Q: What does r²SCAN give for GeSi3 (space group P-4m2) (+3.6% biaxial strain in the (110) plane, other dimensions held)?
A: The computed band gap is 0.44 eV.

Task: estimate the HSE06@PBE result for AlBN₂ (space group Pm) (applied [010]–[100] shear of +5.4%).
Answer: computed band gap 2.78 eV